Within LAK with a full core hole on r2SCAN geometries, a hydroxyl's O at interstitial H (charge +1) in low-density a-InGaZnO$_4$ (ρ = 5.24 g/cm³) (remark: such values missed their lab check; a learned potential made the glass; some sites aren't minima in HSE06; some sites include a lasting rearrangement of the glass) is found to have a mean O K-edge XAS centroid shift over 16 sites, relative to the same atom in the defect-free structure of 0.80 eV, a shift in the centre of gravity of the O K-edge absorption with respect to the same atom in the absence of the defect, minimum across 16 sites of 0.48 eV, a change in centroid energy of an atom's O K-edge absorption on introducing the defect, highest of 16 sites of 1.10 eV, a 1σ spread in the O K-edge centroid shift across 16 sites of 0.20 eV, a site-averaged oxygen K-edge X-ray absorption centroid shift (3 sites bonded to 1 gallium and 1 zinc atoms, each referenced to the same atom without the defect) of 0.79 eV and a site-averaged oxygen K-edge X-ray absorption centroid shift (3 sites bonded to 2 indium and 1 zinc atoms, each referenced to the same atom without the defect) of 0.74 eV.